Calculated properties

tetragonal Ag4Al3 (I4mm), Sn dopant on an Al site (site 3 of 3), 1 in 15
functional: HSE06 hybrid DFT
substitution energy: 0.62 eV

niobium gallium carbide MAX phase (P6_3/mmc), N dopant on a C site, 1 in 8
functional: HSE06 hybrid DFT
substitution energy: -0.51 eV

hexagonal YCuSi (P6_3/mmc), Ge dopant on a Si site, 1 in 8
functional: r2SCAN meta-GGA
substitution energy: -0.09 eV

MgIn2HfO6 (R3), Ga substituting for In (site 1 of 2), 1 in 8
functional: AM05
remark: doubtful: it includes the strain energy of another functional's geometry
substitution energy: -0.49 eV

trigonal SnPt2SSe5 (P3m1), Te dopant on a S site, 1 in 4
functional: r²SCAN+D3(BJ)-ATM
substitution energy: 0.02 eV

cubic UAgCu4 (F-43m), Hf dopant on a U site, 1 in 4
functional: SevenNet-l3i5 (machine-learned potential)
remark: not the ground state
substitution energy: -1.21 eV

triclinic La3Ag3In (P-1), Au dopant on an Ag site (next to 1 Ag, 1 In and 7 La), 1 in 12
functional: SevenNet-0 (machine-learned potential)
substitution energy: -1.13 eV

triclinic In2Ga5P6As (P1), Pb dopant on an In site (next to 2 As and 2 P), 1 in 4
functional: DFT-LDA
remark: doubtful: it includes the strain energy of another functional's geometry
substitution energy: 1.54 eV